- alpha-quartz SiO2 in P3221, F_{O}–H_{i} center, charge +1, spin 1/2, about C1 symmetry, nucleus: O with 2 Si at 1.61 to 1.62 Å, 2.27 Å from the atom with the most spin: HSE (remark: this charge is never the stable one) ¹⁷O HFC principal value Aii (lowest in magnitude) -9.95 MHz, intermediate-magnitude principal value of the ¹⁷O hyperfine tensor -10.0 MHz, largest-magnitude principal value of the ¹⁷O hyperfine tensor -26.9 MHz, core-polarisation term of the isotropic ¹⁷O HFCC 4.10 MHz